First-principles data

According to HISS, the arsenic dangling bond (backed by two gallium atoms and one indium atom) with added fluorine near the interface of In0.5Ga0.5As(110) with Al2O3 (depth 1.0 Å in In0.5Ga0.5As, interface 2 = lower (110) In0.5Ga0.5As face meeting Al2O3) (remark: one site in one model; a lower structure may be missing; the passivant also bonds to other atoms; the passivant doesn't stay bonded at the defect; the defect moves or rebonds away from this site; the same calculation in HSE06 missed its lab check) has an ε(0/-2) − E_VBM, In0.5Ga0.5As of 0.44 eV.